Simulation summary

SmBaAgSe3 (space group Cmcm) was studied in PBE, where its crystallographic density Dx equals 6.21 g/cm^3 and its energy above the convex hull of competing phases equals -37 meV per atom.
IrBa3Si3N3 (space group P6_3/m) was studied in r2SCAN, where its crystallographic density Dx equals 4.33 g/cm^3, its energy above the convex hull of competing phases equals 510 meV per atom and its E_coh equals 4.78 eV/atom.
Co13Zr3Sc2 (space group P3m1) was studied in r2SCAN, where its maximum local magnetic moment equals 1.93 Bohr magnetons, its saturation magnetization equals 0.77 T, its spin polarization ratio at the Fermi energy (absolute value) equals 47 % and its lowest energy among non-FM spin configurations, referenced to FM equals 14 meV per magnetic atom.
Fe2NiP (space group I-4) was studied in r2SCAN, where its formation enthalpy equals -0.32 eV/atom.